DFT results

Within HSE06+D3, SnTeS4 [P2/m] (+3% shear strain between [100] and [010]) (remark: doubtful) is found to have a reciprocal of the direction-averaged inverse hole effective mass of 0.648 m_e.